{"formula": "clean Ir(111)", "case": "C atom (bonded to 2 H and 2 C; one of 2 alike) of intact adsorbed Ru(EtCp)2, coverage 0.98 per nm²", "xc": "RPBE ΔSCF on r2SCAN+rVV10 geometries", "remark": "its lab check passed, but had no case like this; partly dissociated, with a bond stretched by over 18%; at best metastable, as a reacted form is lower; the hole is probably overscreened in this small cell; a charge-transfer final state, so the main line may lie higher", "C 1s core-electron binding energy (CEBE) from E_F on a scale anchored to one measured line [eV]": 285.81}
{"formula": "bare Cu(111)", "case": "(cyclopentadienyl)tris(dimethylamido)hafnium adsorbed on a full inhibitor layer of 2,2,6,6-tetramethyl-3,5-heptanedione (enol) (bound by Hthd → C11H19O2* + ½ H2; 1.3 per nm²), 1.48 nm² cell, gas at 10 Pa", "xc": "transition-state theory on r2SCAN+rVV10", "remark": "not checked against measurements; the inhibitors move aside, over an unknown barrier; with estimated vibrations", "log10 of the equilibrium site occupancy (fraction of sites) by the intact molecule at 250 °C, neglecting reactions": -6.8}
{"formula": "gaseous IrO2Br⁺", "case": "doublet, cation of: bromodioxoiridium", "xc": "ωB97X-D3(BJ)", "Hirshfeld charge of the iridium atom [e]": 0.77, "Hirshfeld charge on each O atom [e]": -0.06, "Hirshfeld charge of the bromine atom [e]": 0.35, "Hirshfeld spin population on the Ir atom": 0.35, "Hirshfeld spin population on each O atom": 0.10, "Hirshfeld spin population on the Br atom": 0.45}
{"formula": "a Si dangling bond (backed by three O) near the interface of SiO2 on the polar faces of 4H-SiC", "case": "4.6 Å into the amorphous SiO2 from interface 1, the Si face, (0001), of 4H-SiC against SiO2, total charge 0, reaction: Si-Cl + H2O → Si-OH + HCl", "xc": "r2SCAN+rVV10 + transition-state theory with a kT/h prefactor", "remark": "one path at one site in one model; an end point may not be fully relaxed; a higher saddle may be missing; the path dips below its end; the products have a lower arrangement; not checked against measurements", "log10 of the ZPE-corrected reverse rate constant in s⁻¹ at 125 °C": -4.5, "log10 of the ZPE-corrected reverse rate constant in s⁻¹ at 400 °C": 2.8}
{"formula": "amorphous indium gallium zinc oxide with an atomic ratio of In:Ga:Zn = 2:1:1", "case": "O atom (bonded to 1 In and 2 Ga; 3.96 Å from the defect) at interstitial H (charge -1; as H on metal; nearest metals Ga at 1.5 Å, In at 2.3 Å, In at 2.9 Å, In at 3.1 Å and In at 3.3 Å)", "xc": "r2SCAN meta-GGA", "remark": "such values missed their lab check; a learned potential made the glass; usually not the lowest form at this charge; includes a lasting rearrangement of the glass", "¹⁷O quadrupolar coupling constant C_Q [MHz]": 4.08, "asymmetry η_Q of the quadrupole coupling tensor": 0.48}
{"formula": "the gas-phase reaction WHCl4 → WCl3 + HCl", "xc": "ωB97M-V//PBE0-D3(BJ)", "remark": "not checked against measurements; spin-contaminated; the products need a change of spin", "Δ‡H at 298 K (one step) [kJ mol⁻¹]": 161.6, "ΔG^‡ for one step at 298 K, 1 bar [kJ mol⁻¹]": 155, "ΔG^‡ for one step at 500 K, 1 bar [kJ mol⁻¹]": 152, "ΔG^‡ for one step at 700 K, 1 bar [kJ mol⁻¹]": 149}
{"formula": "SiO₂/relaxed Si₀.₅Ge₀.₅(001)", "case": "Ge atom (bonded to 3 Si at 2.38 to 2.39 Å and 1 Ge at 2.45 Å; 2.5 Å into the Si0.5Ge0.5 from the interface) in a stack", "xc": "HSE06 hybrid DFT", "remark": "one small model of the interface; the alloy is an ordered stand-in", "IAO partial charge on Ge in the ground state [e]": -0.15}
{"formula": "InGaZnO₄ quenched into the amorphous state at 270 K ps⁻¹", "case": "H atom (neighbours Zn at 1.74 Å (which has 4 O), In at 2.06 Å (5 O); nearest O at 2.33 and 2.42 Å) with the most spin in its sphere at interstitial H (charge 0; as H on metal; nearest metals Zn at 1.7 Å, In at 2.1 Å, Ga at 2.7 Å, Zn at 2.8 Å and Ga at 3.0 Å)", "xc": "HSE06 on r2SCAN geometries", "remark": "a learned potential made the glass; the structure isn't a minimum in HSE06; this form is never the stable one in HSE06", "isotropic hyperfine coupling a_iso(¹H) [MHz]": 842, "¹H A-tensor principal value (smallest by absolute value) [MHz]": 839, "A_mid(¹H) (hyperfine principal value of intermediate magnitude) [MHz]": 841, "strongest principal hyperfine coupling to the hydrogen-1 nucleus [MHz]": 846}
{"formula": "SiH2(NHtBu)2 adsorbed on amorphous Si3N4 with 4.3 NH2 and 4.3 NH per nm²", "case": "coverage 0.43 per nm², intact", "xc": "rev-vdW-DF2//r2SCAN+rVV10", "remark": "not checked against measurements; one small patch, and a learned potential made the glass; the surface is metastable, as it has a lower form", "adsorption energy, negative when adsorption is favourable [eV]": -0.82}
{"formula": "otherwise H-passivated Si(001)-(2×1) surface", "case": "band of the antisymmetric Sn-H stretch of SnH3 bonded to Ge (2 modes per cell) at the reacting site after the step SnH4(g) → SnH3* + H* (at the two atoms of one dimer (bare Ge and bare Ge)), 2.4 nm² cell", "xc": "rev-vdW-DF2", "remark": "the product may have lower forms", "intensity-weighted mean harmonic frequency [cm⁻¹]": 1838}
{"formula": "rock salt AlN with Zn on 16.7% of the cation sites and V on 8.33% of the cation sites", "case": "stress-free, one quasi-random Al36Zn8V4N48 cell", "xc": "r2SCAN+rVV10", "remark": "this method missed its lab check", "total energy relative to the wurtzite structure [meV per formula unit]": 351.6}
{"formula": "interstitially incorporated Cu in amorphous GeS₂", "case": "charge -1, mean over cells' lowest sites", "xc": "r2SCAN meta-GGA", "remark": "a learned potential made the glass; the guest binds to a flaw of the glass in some cells", "net Bader charge of Cu [e]": 0.46, "M_tot [Bohr magnetons]": 0}
{"formula": "electron-impact ion-pair formation from gas-phase InFI₂ giving InFI⁺ and I⁻", "xc": "CCSD(T)//ωB97X-D3(BJ)", "remark": "not checked against measurements", "thermochemical threshold at 0 K [eV]": 7.64}
{"formula": "the gas-phase reaction AlH2I → AlH + HI", "xc": "r2SCAN+rVV10//PBE0-D3(BJ)", "remark": "the same calculation in ωB97M-V missed its lab check", "Δ_rH(298 K) [kJ mol⁻¹]": 284.7}
{"formula": "Fd-3m Ge_(1−x)Al_x with x = 0.781% (3.4×10²⁰ substitutional Al atoms per cm³)", "case": "periodic array of neutral dopants, at the undoped r2SCAN lattice, no spin-orbit coupling, conduction band edge taken at L", "xc": "LAK on r2SCAN geometries", "remark": "the same calculation in HSE06 missed its lab check", "Burstein–Moss shift of the undoped host at the same hole concentration in the rigid-band approximation [eV]": 0.406, "Drude effective mass for an equal density of holes in the rigid bands of the undoped host [m0]": 0.279, "bare plasma energy for the same number of holes in the rigid bands of the undoped host [eV]": 1.30}
{"formula": "bare RuAl(110)", "case": "surface Ru atom (bonded to 6 Al and 4 Ru, and to N of the adsorbate; 0.2 Å above the adsorbate-free surface's top heavy atom; one of 2 alike) beside intact adsorbed SiH(NMe2)3, coverage 1.00 per nm²", "xc": "RPBE ΔSCF on r2SCAN+rVV10 geometries", "remark": "its lab check passed, but had no case like this; its calibration, in a metal, may not carry over; at best metastable, as a reacted form is lower", "Ru 3d5/2 core-electron binding energy (CEBE) from E_F on a scale anchored to one measured line [eV]": 278.85}